Simulation summary

| crystal | space group | system | functional | surface energy [J/m²] |
|---|---|---|---|---|
| rhombohedral Ba3NiO4 | R3c | (10-14) slab | DFT (r2SCAN) | 0.73 |
| B2 iron rhodium | - | (111) slab | DFT (r2SCAN) | 2.40 |
| cubic Ba2NiO6U | Fm-3m | (100) slab | r²SCAN+U | 1.05 |
| orthorhombic CdCu2Se2SiTe2 | Fmm2 | (100) slab | r²SCAN+rVV10 | 0.64 |
| orthorhombic BaSb2Zn2 | Pnma | (102) slab | DFT (PBEsol) | 0.53 |
| monoclinic HgSe2Te | C2/m | (111) slab | r²SCAN+rVV10 | 0.32 |
| orthorhombic Hf2O7Zn3 | Cmc21 | (111) slab | DFT (r2SCAN) | 1.34 |
| hexagonal La2Ni2Te | P-6m2 | (11-24) slab, nonmagnetic calculation | r²SCAN+rVV10 | 1.03 |